V₅Al₃ (space group C2/m), Nb_V center (next to 4 Al and 8 V), 1 in 20 | r2SCAN+SOC | DOS near EF (about ±0.4 eV) 0.795 states/eV per atom
VRuO₃ (space group P1̄), (010) surface plane, 16.9 Å film | r²SCAN (remark: doubtful) | magnetic moment 0.2 μB per atom
HfVO4 (space group P21/c), (010) surface, 7.7 Å film | HSE | E_vac − E_CBM 5.1 eV
Au₄Cu₄Ge (space group I4/mmm) | HSE (remark: doubtful: it includes the strain energy of another functional's geometry) | enthalpy of formation 0.0 eV/atom
PuRh3 (space group Pm-3m), (111) surface, 4.5 Å film | SOGGA (remark: doubtful: it includes the strain energy of another functional's geometry) | surface energy σ 2.3 J/m²
RuNi2Cu2Al5, (110) film, about 8 Å thick (on the ordered crystal's own axes), with Ti for the outermost Al | GGA-PBEsol | calculated band gap 0.0 eV
K₂Cu₃Se₄O₁₂ (space group P1̄), neutral v_Cu center (site 1 of 2), 42-atom cell, from the pure elements | r²SCAN | formation energy 3.0 eV
NaAg4Cl5 (space group I4/mmm), (100) surface, 5.8 Å film | r²SCAN | nearest-neighbor distance averaged over all atoms 2.700 Å | separation of the film's two opposite outermost atomic planes 4.011 Å | shortest interatomic distance 2.670 Å
AuCu₅ (space group Cmmm), (100) surface plane, 11.0 Å film | r²SCAN | surface energy σ 1.6 J/m²
FeNi6 (space group R-3), (10-11) surface, 12.3 Å film | HLE17 | workfunction 4.8 eV
HfTiGe₄ (space group Amm2), (010) surface plane, 7.4 Å film | AM05 | workfunction 4.3 eV
V₂GaC (space group R3m) | r²SCAN (remark: doubtful: it includes the strain energy of another functional's geometry) | enthalpy of formation -0.6 eV/atom
Fe₆Co₂PtNi (space group P4mm), Mn_Fe center (next to 4 Fe and 4 Ni), 16.7% Mn | r²SCAN | DOS near EF (about ±0.4 eV) 0.575 states/eV per atom | DOS spin polarization near EF -53.20 % | total magnetization of the cell 23.03 μ_B | largest atomic spin magnetic moment 3.491 μ_B
CuIn₄MnSe₈ (space group R3m), neutral Inᵢ center, 28-atom cell, from the pure elements | SevenNet-0 (machine-learned potential) | formation energy -0.1 eV
BaPdSn3 (space group I4mm), neutral Pd interstitial, 25-atom cell | r²SCAN | DOS near EF (about ±0.4 eV) 0.315 states/eV per atom
In2GaAlO6 (space group P1), neutral In vacancy (4-fold site), 30-atom cell, from the pure elements | r2SCAN+D3(BJ) (remark: doubtful: it includes the strain energy of another functional's geometry) | formation energy 8.3 eV
In₂Ga₅AlP₈ (space group P3m1), neutral v_In center (site 1 of 2), 48-atom cell, from the pure elements | PET-OMat-S (machine-learned potential) | formation energy 2.9 eV
BaMgZn₂Ga₂ (space group P3̄m1) | MS-PBEl | DOS near EF (about ±0.2 eV) 0.429 states/eV per atom
Y₂IrRh (space group Fm3̄m), Au_Ir center, 1 in 8 | r²SCAN | cell length a 6.852 Å | ⟨d⟩ from the doped site to its 8 NNs 3.021 Å | volumetric strain based on volume per atom 0.919 %
Hf₄Pd (space group I4/mmm), Mo_Hf center (13-fold site), 1 in 20 | PET-OMat-S (machine-learned potential) | substitution energy 1.0 eV
CaPd3S4 (space group Pm-3n), P substituting for S, 1 in 16 | DFT-LDA (remark: doubtful: the moment doesn't fit the electron count, so bands are partly filled on this k-mesh) | total magnetization of the cell 0.778 μ_B | largest atomic spin magnetic moment 0.384 μ_B
V5Si3 (space group P63/mcm), Sb substituting for Si, 1 in 12 | DFT-LDA | DOS near EF (about ±0.4 eV) 0.864 states/eV per atom | total magnetization of the cell 0.000 μ_B | largest atomic spin magnetic moment 0.000 μ_B
BaPt₂CuGa₄ (space group R3̄m), neutral v_Ba center, 32-atom cell, from the pure elements | GGA-PBEsol | formation energy 2.6 eV
Li₄BaBi₂ (space group R3̄m), (101̄1) surface plane, 12.4 Å film | r2SCAN+D3(BJ) | E_vac − E_CBM 2.1 eV